Crystal, Symmetry, System, Theory, Ni-As bond length (3 nearest As atoms) [Å], Ni-Al bond length (3 nearest Al atoms) [Å], Distance between Ni and its 4th closest As neighbour [Å]
zinc-blende AlAs, F-43m, "interstitial Ni, neutral", GGA-PBEsol, 2.39, 2.48, 3.19